Simulation summary

Ba2SrSeO6 in Fm-3m, Li on Sr's site | DD-RSH-CAM | (+/0) defect level above the top of the valence band: 1.56 eV | (+/0) defect level below the bottom of the conduction band: 4.69 eV | (0/-) defect level above the top of the valence band: 1.88 eV | (0/-) defect level below the bottom of the conduction band: 4.37 eV
rutile-type ZnF2, lithium at an interstitial site (Li_i) | DD-RSH-CAM | (+/0) defect level above the top of the valence band: 10.17 eV | (+/0) defect level below the bottom of the conduction band: 0.11 eV
Ga5P3Se3 in Pmm2, manganese incorporated on the gallium sublattice (Mn_Ga) | HSE06 | (0/-) defect level above the top of the valence band: 0.43 eV | (0/-) defect level below the bottom of the conduction band: 1.16 eV
diamond-cubic Ge, fluorine at an interstitial site (F_i) | r2SCAN with HSE06 band edges (remark: further charges may be stable) | (+/-) defect level above the top of the valence band: 0.08 eV | (+/-) defect level below the bottom of the conduction band: 0.68 eV